First-principles data

| formula | system | functional | remark | result |
|---|---|---|---|---|
| reaction RhI$_2$(g) → RhI(g) + I(g) | - | ωB97M-V//ωB97X-D3(BJ) | not checked against measurements; a ground state's spin is unsure | bond dissociation energy D_0 1.75 eV |
| amorphous CaMgSi2O6 | reaction Mg-O + H2O → Mg-OH + H-O of one molecule with one Mg-O bond, at one 1.97 Å bond picked as typical, with the attacked Mg bonded to 6 O, and the leaving O to 1 Si, 1 Mg and 1 Ca at angles of 101° and 129° to the bond | PBE0-D3(BJ) on r²SCAN+rVV10 geometries | barely checked against measurements; a learned potential made the glass; other bonds change too; probably about 0.2 eV too low, to judge by coupled cluster on molecules; the search is unsure in glasses with a metal; the attacked bond doesn't fully break | E$_{TS}$ (vs. free gas + empty glass) 0.36 eV |
| gas-phase reaction Zn(guan)2 → Zn(guan) + guan | guan: N,N'-diisopropyl-2-dimethylamidoguanidinato | ωB97M(2)//PBE0-D3(BJ) | not checked against measurements | bond-breaking enthalpy at 298 K 384.6 kJ/mol |
| In1 P1 | interstitial Ta atom | DD-RSH-CAM | a lower state may be missing; this method missed its lab check | lowest stable charge state 0.00 e |